Formula, Symmetry, Case, Method, First-shell Sr bond distance (max.) [angstrom], ΔV/V [%]
Sr2SnZrO6, Amm2, at 4 GPa, PBE, 2.939, -2.545